PBE predicts that a neutral vacancy on the C sublattice in orthorhombic CN3Zr4 (space group Pmmm, orthorhombic) (supercell size: 32 atoms) has an average displacement of first-nearest-neighbor atoms away from the defect site of 0.094 angstrom and a max. displacement of host atoms of 0.104 angstrom.
HSE06 predicts that a (001)-oriented anatase-type O2Sn surface (5.2 Å thin film) (remark: doubtful: the step to a band edge, which was taken from another method's bands, may not hold here) has a calculated minimum vertical band gap of 0.906 eV. When bulk O2Sn (rutile, P42/mnm) is measured, the band gap is 3.7 eV.
PBE gives C substituting for N in zinc-blende GaN (space group F-43m) (1 in 16) a lattice parameter along the a axis of 4.559 angstrom, a mean dopant-site bond length (CN = 4) of 1.971 angstrom and a relative change in volume per atom of 0.678 %.
optB88-vdW gives Ag5CuSn6 (space group R-3) an average DOS within approximately ±0.4 eV of the Fermi level of 0.383 states/eV per atom.
LDA predicts that As3P (space group R-3m) has a B0 of 63 GPa.
r2SCAN predicts that a (110)-oriented tetragonal Cl2ILi3 surface (space group I4/mmm, tetragonal) (8.2 Å thin film) has an E_vac − E_VBM of 6.8 eV.
PBE+D3(BJ) gives a neutral Te antisite on the In site in trigonal Ga3InSe3Te (space group P3m1, trigonal) ((0001) biaxial strain ε = -0.75% (indexed on the ordered crystal's axes), 32 atoms per cell, elemental reference states) a formation energy E_f of 2.1 eV.
MACE-MPA-0+D3(BJ) (machine-learned potential) predicts that monoclinic Al2GaInO8Zn2 (space group C2/m, monoclinic) has a V/N of 11 A^3/atom.
PBEsol gives tetragonal ordered Ge0.5Si0.5S2 (space group I-4, tetragonal) (remark: doubtful) a hole effective mass (harmonic mean over directions) of 1.106 m0.
PBEsol predicts that the (100) facet of O2Ti(B) (11.7 Å thin film) has an E_vac − E_VBM of 7.5 eV. In experiments on TiO2 (anatase, I41/amd), the ionisation energy is 7.3 eV (valence band maximum relative to vacuum).
WC gives rhombohedral CoNiPd2 (space group R3m, rhombohedral) a calculated E_gap of 0.0 eV.
r2SCAN predicts that the (100) surface of Lu2Pd2In (space group P4/mbm) (7.6 Å film) has an average nearest-neighbor distance of 2.819 angstrom, a film thickness t from the outermost nuclear positions of 6.034 angstrom and a shortest interatomic distance of 2.746 angstrom.